First-principles data

Calculations on SrFe7O12 in Im-3 with DFT-PBEsol yield a calculated band gap of 0.0 eV. Calculations on AlAsO4 in C2221 with HLE16 yield a mean electron effective mass of 0.87 m_e.